According to HISS, ordered GeS$_{0.6}$Te$_{0.4}$ (Immm, No. 71) has a theoretical band gap of 0.32 eV.

At the HSE06+D3(BJ) level, VSnS3Se (P3m1) shows a theoretical band gap of 0.00 eV.

At the HSE06 level, Hg$_4$MgS$_2$Se$_3$ (Imm2, No. 44) shows a theoretical band gap of 0.63 eV.

At the HSE06 level, brownmillerite Al$_2$Ca$_2$O$_5$ (at a pressure of 4 GPa) shows a theoretical band gap of 5.43 eV.